According to DFT (r2SCAN), hexagonal Zr3NiRh2Ga3 (P-62m, hexagonal) has an elastic constant (C11) of 246 GPa, an elastic constant (C12) of 102 GPa, an elastic constant (C13) of 139 GPa, an elastic constant (C33) of 188 GPa and an elastic constant (C44) of 84.2 GPa.

At the DFT (r2SCAN) level, monoclinic Mg4IrAg (C2/m, monoclinic) shows a shear modulus of 36.6 GPa, a Young's modulus of 92.5 GPa, a Poisson ratio of 0.26, a density of 6.11 g/cm³, a hydrostatic bulk modulus of 61.4 GPa and a universal anisotropy index of 3.9.

According to hybrid DFT (HSE06), GeSi15 (P1) has a calculated band gap of 1.13 eV.

At the DFT (r2SCAN) level, orthorhombic Ca3Ni2Zn3 (Pnma, orthorhombic) shows a resistivity times mean free path along worst axis of 41.2 ×10⁻¹⁶ Ω m².